strontium beryllium antimonide Sr2BeSb2 (No. 36) by revTPSS (remark: doubtful: it includes the strain energy of another functional's geometry) -> energy of formation -0.73 eV/atom